Calculated properties

compound; method; remark; log10 of the desorption rate constant in s⁻¹ (200 °C); log10 of the desorption rate constant in s⁻¹ (300 °C); log10 of the desorption rate constant in s⁻¹ (400 °C)
SiHF3 adsorbed on Si-terminated TaSi2(10-12); detailed balance with unit sticking on rev-vdW-DF2; "this method missed its lab check on binding energies; some starts fell apart, so it may be short-lived"; 13.1; 13.3; 13.5
atomic Br adsorbed on W(110); detailed balance with unit sticking on optB88-vdW//rev-vdW-DF2; the same calculation in rev-vdW-DF2 missed its lab check on binding energies; -26.1; -19.1; -14.1
CH₃CH₂CH₃ surface species on a CoSi₂(111) slab with silicon termination; detailed balance with unit sticking on optB88-vdW//rev-vdW-DF2; the same calculation in rev-vdW-DF2 missed its lab check on binding energies; 11.7; 12.2; 12.5
AlH₂F(ads) on Mo(110); detailed balance with unit sticking on optB88-vdW//rev-vdW-DF2; "the same calculation in rev-vdW-DF2 missed its lab check on binding energies; some starts fell apart, so it may be short-lived"; -13.8; -8.5; -4.9